Computed values

Compound & Symmetry & System & Functional & Remark & Electron affinity χ [eV] \\
\hline
tetragonal MgHgTe$_2$(110) slab & I$\bar{4}$2d, no. 122 & 13.7 Å slab & r²SCAN+D3(BJ) & - & 3.90 \\
GaAl3P2Sb2 & Cm & (010) surface, 8.2 Å film & PBEsol & - & 4.28 \\
orthorhombic calcium zirconate(001) slab & - & 5.6 Å slab & vdW-DF2 & - & 2.31 \\
monoclinic CaBiO$_3$(010) slab & P2$_1$/c, no. 14 & 9.0 Å slab & HISS & - & 3.98 \\
KRhTe2 & P-3m1 & (10-10) surface, 10.6 Å film & HSE03+SOC & - & 3.84 \\
cubic Cs$_2$PoI$_6$(111) slab & Fm$\bar{3}$m, no. 225 & 6.8 Å slab & HSE06 & - & 3.69 \\
ZrI2 & - & S substituting for I (site 1 of 2) in a sheet, 1 in 24 & PBEsol & doubtful & 3.74 \\
CaOBr & C2/m & sheet, 2 layers & HSE06+D3 & - & 3.47 \\
CaAl$_2$Te$_4$ & - & (100)-cut slab, roughly 12 angstroms thick, using the ordered phase's crystallographic axes, outermost tellurium atoms replaced by sulfur & MS-B86bl & - & 3.39 \\
RhClI2 & - & Se substituting for I in a sheet, 1 in 16 & LDA & - & 5.20 \\
Pb$_4$CdTe$_5$ & - & (100)-cut slab, t$_{film}$ ≈ 8 Å, surface ∥ parent {322}_cubic & vdW-DF3-opt1 & - & 4.28 \\
HfZr3Se8 & R-3m & sheet, 3 layers & GAM & - & 5.02 \\